Calculated properties

1. a-In–Ga–Zn–O with cation ratio In:Ga:Zn = 2:2:1, O atom (bonded to 2 In and 1 Ga at 1.83 to 2.20 Å), defect-free, melt-quenched sample 6: DFT (r2SCAN) (remark: such values missed their lab check; a learned potential made the glass) quadrupole coupling C_Q of ¹⁷O 3.83 MHz, field-gradient asymmetry η 0.68
2. amorphous ternary oxide containing indium and gallium in a mole ratio of 3 to 1, O atom (bonded to 3 In and 1 Ga; 2.90 Å from the defect) at interstitial H (charge -1; as a hydroxyl; nearest metals Ga at 2.4 Å, Ga at 2.5 Å, In at 2.7 Å, Ga at 2.8 Å and In at 3.0 Å): DFT (r2SCAN) (remark: such values missed their lab check; a learned potential made the glass; it may ionize in a larger cell; metals trap two of the electrons, and in HSE06 such forms are almost never as stable as charge +1; includes a lasting rearrangement of the glass; the sign means little, as η is near 1) quadrupole coupling C_Q of ¹⁷O -2.20 MHz, field-gradient asymmetry η 0.91
3. a-In–Ga–Zn–O with cation ratio In:Ga:Zn = 2:1:1, O atom (bonded to 2 In, 1 Ga and 1 Zn; 3.30 Å from the defect) at an O vacancy (charge 0; the missing O was bonded to 2 Ga and 1 Zn; nearest metals Zn at 1.5 Å, Ga at 1.6 Å, Ga at 2.3 Å, Ga at 2.5 Å and Ga at 3.4 Å): DFT (r2SCAN) (remark: such values missed their lab check; a learned potential made the glass) quadrupole coupling C_Q of ¹⁷O 2.42 MHz, field-gradient asymmetry η 0.65
4. a-InGaZnO4 at a low density of 5.53 g/cm³, O atom (bonded to 4 In; 3.57 Å from the defect) at an O vacancy holding one H (charge -1; as H on metal; the missing O was bonded to 1 In and 2 Zn; nearest metals Zn at 1.2 Å, In at 1.9 Å, Zn at 2.1 Å, Ga at 3.1 Å and Zn at 3.7 Å): DFT (r2SCAN) (remark: such values missed their lab check; a learned potential made the glass; metals trap two of the electrons, and in HSE06 such forms are almost never as stable as charge +1; includes a lasting rearrangement of the glass) quadrupole coupling C_Q of ¹⁷O -3.41 MHz, field-gradient asymmetry η 0.34
5. amorphous ternary oxide containing indium and zinc in a mole ratio of 1 to 1, O atom (bonded to 2 In and 2 Zn at 1.94 to 2.30 Å), defect-free, melt-quenched sample 3: LAK on r²SCAN geometries (remark: such values missed their lab check; a learned potential made the glass) quadrupole coupling C_Q of ¹⁷O 2.25 MHz
6. amorphous In2O3, O atom (bonded to 4 In; 2.62 Å from the defect) at interstitial H (charge -1; as H on metal; nearest metals In at 1.9 Å, In at 2.0 Å, In at 2.8 Å, In at 2.8 Å and In at 3.1 Å): HSE06 on r²SCAN geometries (remark: such values missed their lab check; a learned potential made the glass; usually not the lowest form at this charge; includes a lasting rearrangement of the glass) quadrupole coupling C_Q of ¹⁷O -2.36 MHz
7. amorphous In-Ga-Zn oxide (In:Ga:Zn = 3:2:1), O atom (bonded to 2 Ga and 2 Zn; 3.02 Å from the defect) at interstitial H (charge -1; as a hydroxyl; nearest metals Zn at 2.6 Å, Ga at 2.6 Å, In at 2.8 Å, Ga at 2.9 Å and Zn at 3.3 Å): LAK on r²SCAN geometries (remark: such values missed their lab check; a learned potential made the glass; metals trap two of the electrons, and in HSE06 such forms are almost never as stable as charge +1; includes a lasting rearrangement of the glass) quadrupole coupling C_Q of ¹⁷O -2.97 MHz
8. a-In–Ga–Zn–O with cation ratio In:Ga:Zn = 2:3:1, O atom (bonded to 3 In and 1 Ga; 3.12 Å from the defect) at interstitial H (charge +1; as a hydroxyl; nearest metals In at 2.7 Å, In at 2.8 Å, In at 2.9 Å, In at 2.9 Å and In at 3.0 Å): DFT (r2SCAN) (remark: such values missed their lab check; a learned potential made the glass) quadrupole coupling C_Q of ¹⁷O 2.50 MHz, field-gradient asymmetry η 0.79